{"formula": "InGaZnO4 (amorphous)", "case": "In atom (neighbours O at 2.07, 2.07, 2.08, 2.19 and 2.37 Å; nearest metal In at 3.21 Å), defect-free, quenched sample 3", "xc": "r2SCAN", "remark": "not checked against measurements; a learned potential made the glass", "initial-state chemical shift of the In 1s binding energy from its mean in the defect-free film [eV]": -0.23}
{"formula": "hydrogen-terminated germanium (111) with one Ge-H bond per top-layer atom", "case": "etch step (*Ge)SiH2F + H2O(g) → *GeH + SiH2F(OH)(g) (H2O breaking the last Si-Ge back bond), 1.25 nm² cell", "xc": "HSE06-D3(BJ)//r2SCAN+rVV10 with a ωB97M-V cluster correction", "remark": "r2SCAN+rVV10 missed its lab check on barriers", "forward barrier from the adsorbed state [eV]": 1.16, "TS energy relative to isolated reactants [eV]": 0.86, "reverse barrier from the adsorbed products [eV]": 1.83, "effective barrier (largest energy rise from an earlier to a later state along the pathway, including desorption) [eV]": 1.16}
{"formula": "tetragonal WSi2(112) slab with Si termination and a (CH3)3CN adsorbate layer", "case": "1.66 nm² cell", "xc": "rev-vdW-DF2", "remark": "the surface itself rearranges; a forced packing, past saturation", "Φ at 4.8 adsorbates per nm² [eV]": 3.62, "average QTAIM (Bader) charge per adsorbate at 4.8 nm⁻² [e]": -1.37}
{"formula": "bare Cu(111) slab", "case": "reaction MoO2Cl2 → MoO2Cl* + Cl*, 0.88 nm² cell", "xc": "RPBE//r2SCAN+rVV10", "remark": "r2SCAN+rVV10 missed its lab check on barriers", "activation energy Ea referenced to the adsorbed state [eV]": 0.12, "ETS relative to the separated reactants [eV]": 0.60}
{"formula": "the aqueous oxidation of the Ge-Ge bond of Ge(GeH3)F2-GeH3 (a cluster model of germanium) by peracetic acid", "case": "3 further explicit waters, etchant at 1 mol/L, multistep oxidation", "xc": "LC-ωPBE-D3(BJ)/SMD//B3LYP-D4", "remark": "this method missed its lab check; ωB97M-V's barriers for Ge and SiGe are far above those from measured etch rates", "largest free energy barrier at 25 °C measured from the reactants or any preceding minimum [kJ mol⁻¹]": 131.9, "log₁₀(k_TST/s⁻¹) per bond (25 °C, [etchant] = 1 M)": -10.3}
{"formula": "dissociation of CuCl(CO)⁻ into Cu(CO) and Cl⁻ in the gas phase", "xc": "ωB97M-V//ωB97X-D3(BJ)", "remark": "not checked against measurements", "dissociation energy (T = 0 K) [eV]": 2.15}
{"formula": "Ba–Ba pair (neutral atoms, isolated)", "case": "lowest electronic state found, spin-unrestricted", "xc": "scalar-relativistic LDA", "remark": "unlike r2SCAN's", "number of unpaired electrons (nα − nβ) at r = 0.35 Å": 2, "number of unpaired electrons (nα − nβ) at r = 0.4 Å": 0.00, "number of unpaired electrons (nα − nβ) at r = 0.45 Å": 0.00, "number of unpaired electrons (nα − nβ) at r = 0.7 Å": 2, "number of unpaired electrons (nα − nβ) at r = 0.8 Å": 2, "number of unpaired electrons (nα − nβ) at r = 1.3 Å": 2}
{"formula": "amorphous SiO2 on rutile SnO2(101)", "case": "O atom (bonded to 2 Si at 1.61 to 1.67 Å with an angle of 122°; 1.9 Å into the amorphous SiO2 from the interface) in a stack", "xc": "r2SCAN ΔSCF on HSE06 geometries", "remark": "atoms' shifts narrowly missed their lab check; one small model of the interface; includes this model's interface dipole", "core-level O 1s binding-energy shift (relative to the mean line inside the rutile SnO2) [eV]": 0.25}
{"formula": "wurtzite CdS", "sg": "P63mc", "case": "interstitial Cl, with the pure elements as reservoirs", "xc": "r2SCAN+rVV10 with HSE06 band edges", "remark": "a lower state may be missing; not checked against measurements", "midgap formation energy [eV]": 0.68, "stable charge state q at midgap EF [e]": -1}
{"formula": "cubic In2O3 (Ia-3) doped with 1.9×10²¹ cm⁻³ La (6.25% of the In sites)", "case": "periodic array of neutral dopants, site beside 6 O, at the undoped r2SCAN lattice, site symmetry 2, no spin-orbit coupling", "xc": "HSE06 on r2SCAN geometries", "remark": "not checked against measurements; another form is close in energy, and other methods may prefer it", "conduction band velocity normalized to the undoped band's at the level one electron per dopant would reach (corrected for the dopant array's band folding)": 1, "Bloch character of the unfolded conduction band at the filling level for one electron per dopant atom [%]": 92, "site-projected CB weight on La (at the filling level for 1 electron/dopant) [%]": 0.7, "host CB weight on the substitution site before doping (at EF for one electron per dopant) [%]": 3.2}
{"formula": "the reaction Al(CH3CH(CH2)CH3)2* + TiCpCl3* → Al(CH3CH(CH2)CH3)2Cl* + TiCpCl2* on Al-terminated γ-TiAl(110)", "xc": "optB88-vdW//rev-vdW-DF2", "remark": "this method puts whole depositions too far uphill", "reaction energy E_rxn, non-interacting separate adsorbates [eV]": -0.92}
{"formula": "GaCl3 adsorbed on hydroxylated bixbyite In2O3(111), with 3.4 bridging OH per nm²", "case": "coverage 0.56 per nm², intact", "xc": "r2SCAN+rVV10", "Bader net charge on the adsorbed molecule or its fragments [e]": -0.12, "vacuum-level change caused by the adsorbate [eV]": 0.72}
{"formula": "a free-standing (101) film of 5 cation layers cut from tetragonal (P42/nmc) HfO2", "case": "indexed on a 3.6 × 3.6 × 5.2 Å cell, with 2 × (O replaced by 2 F) on each face per 45 Å² cell", "xc": "one-shot HSE06 on r2SCAN+rVV10 orbitals and geometries", "remark": "this method missed its lab check; it may have no barrier to the lower form; only metastable; the k-mesh can miss a band edge", "ionization energy from the bulk VBM averaged over both surfaces [eV]": 9.92}
{"formula": "quartz (silica)", "sg": "No. 154", "case": "As–F complex (AsSi–FO), charge -1, spin 1/2, about C1 symmetry", "xc": "PBEsol on HSE06 geometries", "remark": "this charge is never the stable one", "total net spin on arsenic atoms [electrons]": 0.65, "total net spin on fluorine atoms [electrons]": 0.03, "total net spin on oxygen atoms [electrons]": 0.30, "total net spin on silicon atoms [electrons]": 0.02}
{"formula": "Pd2Zn", "sg": "No. 62", "xc": "r2SCAN+rVV10//rev-vdW-DF2", "remark": "not checked against measurements; counts from a falsely ferromagnetic state of an element", "free energy of formation at 200 °C from harmonic phonons [eV per atom]": -0.469, "free energy of formation at 300 °C from harmonic phonons [eV per atom]": -0.467, "free energy of formation at 400 °C from harmonic phonons [eV per atom]": -0.465}
{"formula": "Ga2O3 (amorphous)", "case": "O atom (neighbours Ga at 1.94 Å (which has 5 O), Ga at 1.97 Å (4 O), Ga at 2.03 Å (6 O), Ga at 2.06 Å (5 O)), defect-free, quenched sample 2, 1 eV broadening, energy scale calibrated to ZnO's measured peak", "xc": "r2SCAN with half a core hole", "remark": "such values missed their lab check; a learned potential made the glass", "O K-edge onset energy (σ = 0.25 Mb) [eV]": 533.14, "O K-edge XAS centroid (528–548 eV) [eV]": 539.43, "1st peak energy in O K-XANES (of 3 peaks) [eV]": 535.7, "O K-edge XAS peak position (peak 2 of 3) [eV]": 539.9, "O K-edge XAS peak energy E_peak (3rd of 3) [eV]": 543.7}
{"formula": "Ir(CO)_ads → Ir_ads + CO_ads on iridium (111)", "xc": "optB88-vdW//rev-vdW-DF2", "remark": "the same calculation in rev-vdW-DF2 missed its lab check", "energy barrier for the surface reaction from the adsorbed initial state [eV]": 0.52}
{"formula": "the reaction Ru(CH3C(O)CHC(CH2)O)(acac)(CO)2* → Ru(acac)(CO)2* + CH3C(O)CHC(CH2)O* on Ru(0001)", "case": "acac: acetylacetonate", "xc": "optB88-vdW//rev-vdW-DF2", "remark": "the same calculation in rev-vdW-DF2 missed its lab check; no saddle, as the path falls straight to the products", "E_max(proposed path) − E(adsorbed reactant) [eV]": 0.47}
{"formula": "gas-phase reaction Ti(NEtMe)4 + H2 → TiH(NEtMe)3 + HNEtMe", "xc": "transition-state theory on r2SCAN-D4//PBE0-D3(BJ)", "remark": "not checked against measurements", "log10(k_obs/s⁻¹) under pseudo-first-order conditions, 100 Pa co-reactant, 200 °C": -9.3, "log10(k_obs/s⁻¹) under pseudo-first-order conditions, 100 Pa co-reactant, 300 °C": -7.2, "log10(k_obs/s⁻¹) under pseudo-first-order conditions, 100 Pa co-reactant, 400 °C": -5.7}
{"formula": "amorphous Al2O3 surface with an F coverage of 7.2 nm⁻²", "case": "reaction Al(py)2* + 3 F* → Al vacancy + AlF3(py)2(g) (py = pyridine) at a top Al atom (originally bonded to 2 O and 2 F), 1.11 nm² cell", "xc": "HSE06-D3(BJ)//r2SCAN+rVV10", "remark": "not checked against measurements; a state may be metastable; crowded by its periodic images; one patch of a glass that a learned potential made; the surface is metastable, as it has a lower form", "energy cost of releasing the etch product from the surface into the gas phase [eV]": 3.16}
{"formula": "gold (Au)", "case": "Au vacancy migration, path: a nearest-neighbour hop", "xc": "PBEsol", "migration barrier [eV]": 0.64}
{"formula": "Pbca HfO2 doped with 6.25% Al on the cation sublattice, with 1.56% charge-compensating plus 1.56% uncompensated vacancies on the O sublattice", "case": "stress-free, one quasi-random Hf30Al2O62 cell", "xc": "r2SCAN+rVV10", "average AIM (Bader) charge of Al [e]": 2.60, "average AIM (Bader) charge of Hf [e]": 2.68, "average AIM (Bader) charge of O [e]": -1.38}
{"formula": "one Pb atom on a free-standing octahedral (1T) PtS2 monolayer missing one S atom from the upper face and a nearest S atom from the lower face", "case": "at the transition state for passing through", "xc": "r2SCAN+rVV10", "ΔE_def(sheet) [eV]": 3.12}
{"formula": "gallium zinc oxide (amorphous, 2 Ga per 1 Zn)", "case": "O atom (of those within 4 Å) whose 1s level changes most at an O vacancy holding one H (charge +1)", "xc": "HSE06 ΔSCF on r2SCAN geometries", "remark": "not checked against measurements; a learned potential made the glass; some sites include a lasting rearrangement of the glass", "O 1s ΔBE spread (1σ over 6 sites) [eV]": 0.74}
{"formula": "Si (Fd-3m) with Sb on 0.781% of the Si sites (3.9×10²⁰ cm⁻³)", "case": "periodic array of neutral dopants, at the undoped r2SCAN lattice, no spin-orbit coupling", "xc": "HSE06 on r2SCAN geometries", "remark": "not checked against measurements", "number of free electrons per dopant atom": 1, "computed host bandgap before doping [eV]": 1.143}
{"formula": "RuCl4* + AlCl2* -> AlCl3* + RuCl3* on Al-terminated RuAl (100)", "xc": "rev-vdW-DF2", "remark": "this method puts whole depositions too far uphill; a bond is so stretched that an adsorbate may be little more than its pieces", "reaction energy E_rxn, non-interacting separate adsorbates [eV]": -0.73}
{"formula": "freestanding (001)-oriented tetragonal ZrO2 (P42/nmc) thin film with a thickness of 6 cation layers", "case": "indexed on a 3.6 × 3.6 × 5.2 Å cell, with 1 HF taken up on each face per 26 Å² cell", "xc": "PBEsol on r2SCAN+rVV10 geometries", "remark": "not checked against measurements; the film left that phase as it relaxed, and what it became depends on the search", "slab energy in excess of the bulk crystal and free HF at 0 K, divided by the total area of both surfaces [J m-2]": -0.033, "formation energy relative to monoclinic P21/c bulk and gas-phase HF at 0 K [meV per cation]": 69.8, "E_ads per HF on the clean slab (negative if exothermic) [eV]": -2.237}
{"formula": "Mo(110), with half a layer of O in threefold hollows (2×1)", "case": "surface Mo atom (bonded to O and 10 Mo, and to N of the adsorbate; 1.1 Å below the adsorbate-free surface's top heavy atom; one of 2 alike) beside intact adsorbed Zr(NMe2)4, coverage 0.89 per nm²", "xc": "RPBE ΔSCF on r2SCAN+rVV10 geometries", "remark": "its lab check passed, but had no case like this; partly dissociated, with a bond stretched by over 18%", "Mo 3d5/2 binding energy (referenced to the Fermi level, calibrated to one measured line) [eV]": 228.13, "Mo 3d5/2 binding energy shift relative to the substrate peak [eV]": 0.24}
{"formula": "gaseous GaH2(AsH3)", "case": "name: (arsine)dihydridogallium", "xc": "PBE0-D3(BJ)//ωB97X-D3(BJ)", "remark": "not checked against measurements", "vertical IP [eV]": 6.84, "ionization energy (adiabatic) [eV]": 5.99, "EA (vertical) [eV]": 0.53, "electron affinity (adiabatic) [eV]": 1.08, "negative-ion vertical detachment energy [eV]": 1.42}
{"formula": "HfO2 (Pbcn, SG 60) with calcium at 3.12% of cation sites, charge neutrality being kept by oxygen vacancies at 1.56% of oxygen sites", "case": "clamped to the polar phase's (001) plane at -2% biaxial strain, in its own lowest orientation, one quasi-random Hf31CaO63 cell", "xc": "HSE06 on r2SCAN+rVV10 geometries", "remark": "not checked against measurements", "E_HOMO − E_HOMO(polar Pca2_1 film), anion-aligned [eV]": -0.29, "conduction band minimum relative to that of the polar Pca21 film (aligned at the anions) [eV]": -0.23}
{"formula": "amorphous phase of MgAl2O4", "case": "reaction Al-O + H2O → Al-OH + H-O of one molecule with one Al-O bond, at one 1.75 Å bond picked for a low product, with the attacked Al bonded to 4 O, and the leaving O to 2 Al and 1 Mg at angles of 96° and 132° to the bond", "xc": "r2SCAN+rVV10", "remark": "this method missed its lab check on reaction energies; a learned potential made the glass; other bonds change too; the search is unsure in glasses with a metal; the molecule falls apart with no barrier; the attacked bond doesn't fully break; includes a lasting rearrangement of the glass", "ΔE_rxn (vs. free molecule + empty glass, negative = favourable) [eV]": -1.25}
{"formula": "CaTiO3-based perovskite alloy with 1 Sc on the Ti sublattice and 1 F on the O sublattice per 8 formula units", "case": "lowest arrangement found, stress-free, space group P1", "xc": "r2SCAN+rVV10", "remark": "not checked against measurements", "average length of the bonds to calcium [Å]": 2.453, "min. Ca bond length [Å]": 2.282, "effective number of nearest neighbors around Ca": 7.4, "maximum atomic displacement of Ca relative to its ideal position [Å]": 0.34, "average length of the bonds to titanium [Å]": 1.951, "min. Ti bond length [Å]": 1.800}